DFT results

1. MoReS4 [P-6m2]: GGA-PBE (remark: doubtful: it includes the strain energy of another functional's geometry) formation energy -0.6 eV/atom
2. Zr2CoCu [Pm]: SevenNet-l3i5 (machine-learned potential) formation energy -0.2 eV/atom
3. Ga6BAs3Sb4 [R3m]: PBE+D3(BJ) formation energy -0.1 eV/atom
4. cubic sodium selenoantimonate: GGA-PBE formation energy -0.7 eV/atom
5. ZrHfSi4 [P2/c]: r²SCAN formation energy -0.5 eV/atom
6. LuAgNF [R3m]: PET-MAD-S 1.6+D3(BJ) (machine-learned potential) formation energy -1.7 eV/atom
7. Sn3Al [P-6m2]: GGA-PBE formation energy 0.1 eV/atom
8. half-Heusler LuPtBi: LDA formation energy -1.0 eV/atom
9. InGa3N3As [P3m1]: LDA formation energy -0.3 eV/atom
10. Si5GeSb8 [Pm]: PET-OMat-S (machine-learned potential) formation energy 0.4 eV/atom
11. Ge7Si [Amm2]: GGA-PBE formation energy 0.0 eV/atom
12. Pb6C5Ge [P3m1]: GGA-PBE (remark: doubtful: it includes the strain energy of another functional's geometry) formation energy 1.3 eV/atom
13. Cu4FeF7 [F-43m]: PBE+U formation energy -1.7 eV/atom
14. Hf4S5TeSe2 [Cm]: PET-OMat-S (machine-learned potential) formation energy -1.4 eV/atom
15. Ba5Cl2Br8 [P4/n]: GGA-PBE (remark: doubtful: it includes the strain energy of another functional's geometry) formation energy -2.4 eV/atom
16. olivine-type lithium cobalt phosphate: PBE+U formation energy -2.4 eV/atom
17. CoNiC4 [R-3m]: PET-OMat-S (machine-learned potential) formation energy 1.7 eV/atom
18. PbAl2TiO6 [Imm2]: GGA-PBE formation energy -2.4 eV/atom
19. ZrSnS2Se2, sheet: rev-vdW-DF2 formation energy -0.9 eV/atom
20. ZrCrN2 [P-6m2]: GGA-PBEsol (remark: not the ground state) formation energy -1.0 eV/atom
21. W2CSi [P-6m2]: GGA-PBEsol formation energy -0.1 eV/atom
22. In5Al2NAs6 [Imm2]: SCAN (remark: doubtful: it includes the strain energy of another functional's geometry) formation energy -0.3 eV/atom
23. SiGe2 [P-3m1]: GGA-PBEsol formation energy 0.0 eV/atom
24. Li5Co5B2 [F-43m]: GGA-PBE formation energy 0.3 eV/atom
25. V8CN [P4/mmm]: LDA (remark: doubtful: it includes the strain energy of another functional's geometry) formation energy -0.3 eV/atom
26. W6ZnSiSe6 [P-6]: GGA-PBE formation energy 0.0 eV/atom
27. TeMoO6 [P4mm]: GGA-PBEsol formation energy -1.4 eV/atom
28. Ba3ZrTi2O9 [Pmm2]: GGA-PBE formation energy -3.2 eV/atom
29. InBNSb [Pmm2]: GGA-PBEsol formation energy 0.0 eV/atom
30. W3MoSe7Te [Cm]: GGA-PBE (remark: doubtful: it includes the strain energy of another functional's geometry) formation energy -0.5 eV/atom
31. Zn3Ge3As4F4 [Imm2]: SevenNet-l3i5 (machine-learned potential) (remark: doubtful: it relaxed to a cell whose proportions differ from the given one's by over 8%) formation energy -0.8 eV/atom
32. Cu2SnO4 [Fd-3m]: GGA-PBE formation energy -0.8 eV/atom